Simulation summary

Within r²SCAN+D3(BJ)-ATM, a two-dimensional structure of NbSe2Cl2 (P-1, #2) (2-layer-thick film) is found to have an E_vac − E_VBM of 5.4 eV.